Calculated properties

With DFT (r2SCAN), we obtain for ZrRu<sub>2</sub>Ge (Fm-3m, #225) a density of 9.965 g/cm³, a mean distance to the nearest neighbour of 2.706 Å, a lattice constant a of 6.248 Å and a mean distance from the Zr site to its 8 nearest neighbours of 2.706 Å.

With DFT (PBEsol), we obtain for ordered ZnSe<sub>0.4</sub>S<sub>0.4</sub>Te<sub>0.2</sub> (Imm2, #44) a density of 5.100 g/cm³, a mean distance to the nearest neighbour of 2.378 Å, a lattice constant a of 3.969 Å, a lattice constant b of 19.83 Å, a lattice constant c of 5.599 Å and a mean distance from Se to its 4 nearest neighbours of 2.443 Å.

With DFT (r2SCAN), we obtain for Zn<sub>2</sub>LaCu (F-43m, #216) a density of 7.172 g/cm³, a mean distance to the nearest neighbour of 2.926 Å, a lattice constant a of 6.758 Å and a mean distance from the Zn site to its 8 nearest neighbours of 2.926 Å.

Calculations on TaTi<sub>3</sub>Co<sub>2</sub> (Fmm2, #42) with DFT (r2SCAN) yield a density of 8.277 g/cm³, a mean distance to the nearest neighbour of 2.527 Å, a mean distance from Ta to its 15 nearest neighbours of 2.941 Å and a mean distance from Ti to its 15 nearest neighbours of 2.939 Å.

With hybrid DFT (HSE06), we obtain for K<sub>6</sub>O<sub>2</sub>S (P-31m, #162) a density of 1.786 g/cm³, a mean distance to the nearest neighbour of 2.673 Å, a lattice constant a of 6.943 Å, a lattice constant c of 6.651 Å and a mean distance from the S site to its 6 nearest neighbours of 3.210 Å.

With DFT (PBEsol), we obtain for Sn (Cmce) a density of 7.466 g/cm³, a mean distance to the nearest neighbour of 3.175 Å, a lattice constant a of 10.36 Å, a lattice constant b of 6.447 Å, a lattice constant c of 6.324 Å and a mean distance from the Sn site to its first shell of neighbours of 3.284 Å. In the lab, Sn (white, I41/amd) shows a density of 7.304 g/cm³ (293.15 K).

Calculations on H3OI (R3m) with HSE06+D3 yield a density of 2.791 g/cm³, a mean distance to the nearest neighbour of 1.269 Å, a lattice constant a of 5.327 Å and a mean distance from the I site to its 3 nearest neighbours of 2.308 Å.

Calculations on monoclinic O4 Pt1 Sr1 Zn1 (P2/m) with DFT (r2SCAN) yield a density of 7.085 g/cm³, a mean distance to the nearest neighbour of 2.115 Å, a lattice constant a of 5.327 Å, a lattice constant b of 3.203 Å, a lattice constant c of 5.966 Å and a β of the conventional cell of 108.4 °.

Calculations on Pb2TeBr2 (R-3m) with r2SCAN+rVV10 yield a density of 6.697 g/cm³, a mean distance to the nearest neighbour of 3.089 Å, a lattice constant a of 4.502 Å, a lattice constant c of 29.74 Å and a mean distance from the Te site to its 6 nearest neighbours of 3.241 Å.

Calculations on WCuNi<sub>2</sub> (I-4m2, #119) with DFT (r2SCAN) yield a density of 12.68 g/cm³, a mean distance to the nearest neighbour of 2.546 Å, a lattice constant a of 3.600 Å, a lattice constant c of 7.367 Å and a mean distance from the Cu site to its 12 nearest neighbours of 2.566 Å.

With DFT (PBEsol), we obtain for Ti<sub>2</sub>C (P4<sub>2</sub>/mnm, #136) a density of 4.634 g/cm³, a mean distance to the nearest neighbour of 2.104 Å, a lattice constant a of 4.984 Å, a lattice constant c of 3.109 Å and a mean distance from the Ti site to its 3 nearest neighbours of 2.105 Å.

With DFT (r2SCAN), we obtain for Cu2HgPbS2Se2 (Fmm2) a density of 6.595 g/cm³, a mean distance to the nearest neighbour of 2.403 Å, a lattice constant a of 8.114 Å, a lattice constant b of 8.172 Å, a lattice constant c of 11.50 Å and a mean distance from the Pb site to its 4 nearest neighbours of 2.670 Å.